PBEsol ΔSCF on r²SCAN+rVV10 geometries predicts that an O atom (in C8H11O2Si; bonded to C and Si; accepting an H bond from O; one of 2 alike) of the adsorbed product of the step O-H* + SiPh(OMe)3 → O-SiPh(OMe)2* + MeOH on α-cristobalite SiO2(101) with 4.9 single silanols per nm² (coverage 0.61 per nm²) (remark: its lab check passed, but had no case like this; the product may have lower forms) has a core-level O 1s binding energy (from the vacuum level of the adsorbate-free surface, calibrated to one measured line) of 538.35 eV and a core-level O 1s binding-energy shift (relative to the substrate's own line) of 0.41 eV. r²SCAN ΔSCF on r²SCAN+rVV10 geometries gives a surface O atom (bonded to Si, and to Hf of the adsorbate; level with the adsorbate-free surface's top heavy atom; one of 2 alike) beside the adsorbed product of the step O-H* + O-HfCl3* → (O)2HfCl2* + HCl (earlier: HfCl4 binds at O-H and loses Cl as HCl) on Si(100)-(2×1) with one OH and one H coadsorbed on each dimer in a non-alternating arrangement along the row (coverage = 0.85/nm2) (remark: its lab check passed, but had no case like this; the product may have lower forms) a core-level O 1s binding energy (from the vacuum level of the adsorbate-free surface, calibrated to one measured line) of 535.68 eV. HSE06 ΔSCF on r²SCAN+rVV10 geometries gives an O atom (in C7H6O; bonded to C, and to Si of the surface) of reacted benzaldehyde (inserted into a surface Si-N bond) on amorphous Si3N4 slab terminated by NH2 (4.3 nm⁻²) and NH (4.3 nm⁻²) (coverage = 0.86/nm2) (remark: its lab check passed, but had no case like this; one small patch, and a learned potential made the glass; the surface is metastable, as it has a lower form; other products may be lower) a core-level O 1s binding energy (from the vacuum level of the adsorbate-free surface, calibrated to one measured line) of 536.51 eV. PBEsol ΔSCF on r²SCAN+rVV10 geometries gives an O atom (in C3NiO3; bonded to C; O-C 1.14 Å) of reacted Ni(CO)4 (split into C3NiO3 (on Al and Ni) and CO (on Ni)) on bare NiAl(110) (coverage 1.08 per nm²) (remark: its lab check passed, but had no case like this; other products may be lower; a charge-transfer final state, so the main line may lie higher) a core-level O 1s binding energy (from the Fermi level, calibrated to one measured line) of 532.89 eV. r²SCAN ΔSCF predicts that an O atom (bonded to 1 H at 0.97 Å, 1 Ti at 2.20 Å and 2 Hf at 2.33 to 2.35 Å; bonded to the added H; 2.1 Å into the amorphous HfO2 from the electrode's outer plane) at H on O's site (2.6 Å into the amorphous HfO2 from the electrode's outer plane) in a stack of amorphous HfO2 between TiN(001) electrodes with 5.2 more O per nm² (remark: atoms' shifts narrowly missed their lab check; one small model of the interface; the stack has a lower, rebuilt form; atoms move off their sites; the oxide's binding energies are probably too high) has a core-level O 1s binding energy (from the Fermi level, calibrated to one measured line) of 531.90 eV. r²SCAN ΔSCF on r²SCAN+rVV10 geometries predicts that an O atom (bonded to 2 Si and Ni of the surface) of reacted O3 (split into O (on Si) and 2 × O (on Ni and Si)) on clean NiSi(010) (Pnma setting, b the shortest axis) (coverage = 0.89/nm2) (remark: its lab check passed, but had no case like this; the thin slab distorts; the surface is metastable, as it has a lower form; other products may be lower) has a core-level O 1s binding energy (from the Fermi level, calibrated to one measured line) of 531.07 eV. r²SCAN ΔSCF on r²SCAN+rVV10 geometries gives a surface O atom (bonded to 2 Hf, and to Hf of the adsorbate; accepting an H bond from O; 0.4 Å below the adsorbate-free surface's top heavy atom) beside the adsorbed product of the step N-H* + Hf(NMe2)4 → N-Hf(NMe2)3* + HNMe2 on aminated (001) surface of monoclinic HfO2 with 3.8 bridging NH2 and 3.8 bridging OH groups per nm² (coverage = 0.95/nm2) (remark: its lab check passed, but had no case like this; the surface is metastable, as it has a lower form; the product may have lower forms) a core-level O 1s binding energy (from the vacuum level of the adsorbate-free surface, calibrated to one measured line) of 534.57 eV, a core-level O 1s binding-energy shift (relative to the substrate's own line) of -0.14 eV, an initial-state part of the O 1s shift (relative to the substrate's own line) of -0.14 eV and a final-state (screening) part of the O 1s shift (relative to the substrate's own line) of 0.00 eV. r²SCAN ΔSCF on r²SCAN+rVV10 geometries predicts that an O atom (in MoO2; bonded to Mo) of the adsorbed product of the step MoO2Cl* → MoO2* + Cl* (earlier: MoO2Cl2 dissociates at its bond to Cl) on bare, unpassivated (101) surface of the anatase polymorph of TiO2 (coverage = 0.86/nm2) (remark: its lab check passed, but had no case like this; the product may have lower forms) has a core-level O 1s binding energy (from the vacuum level of the adsorbate-free surface, calibrated to one measured line) of 536.04 eV, a core-level O 1s binding-energy shift (relative to the substrate's own line) of 0.46 eV, an initial-state part of the O 1s shift (relative to the substrate's own line) of 0.24 eV and a final-state (screening) part of the O 1s shift (relative to the substrate's own line) of 0.22 eV.